r²SCAN+rVV10 predicts that CsLiUP2S8 (R-3c, no. 167) has a mean Bader charge on cesium atoms of 0.87 e, a mean Bader charge on lithium atoms of 0.91 e, a mean Bader charge on uranium atoms of 2.16 e, a mean Bader charge on phosphorus atoms of 1.66 e and a mean Bader charge on sulfur atoms of -0.91 e.

DFT-r2SCAN predicts that rubidium tungstate (C2/m, no. 12) has a mean Bader charge on rubidium atoms of 0.88 e, a mean Bader charge on tungsten atoms of 2.87 e and a mean Bader charge on oxygen atoms of -1.16 e.

r²SCAN+U gives Rb4La3PuO8 (R-3m, no. 166) a mean Bader charge on rubidium atoms of 0.80 e, a mean Bader charge on lanthanum atoms of 2.04 e, a mean Bader charge on plutonium atoms of 2.03 e and a mean Bader charge on oxygen atoms of -1.42 e.

DFT-r2SCAN gives Wadsley–Roth Nb12WO33 a mean Bader charge on niobium atoms of 2.91 e, a mean Bader charge on tungsten atoms of 3.01 e and a mean Bader charge on oxygen atoms of -1.15 e.